Computed values

Calculations on monoclinic Ta4Pd3Au intermetallic [#6] with r2SCAN yield a shortest Au nearest-neighbour distance of 2.715 Å and a longest Au bond length in the first coordination shell of 2.798 Å.
Calculations on monoclinic Au8InSn2 intermetallic [#12] with PBEsol yield a shortest Au nearest-neighbour distance of 2.873 Å and a longest Au bond length in the first coordination shell of 3.209 Å.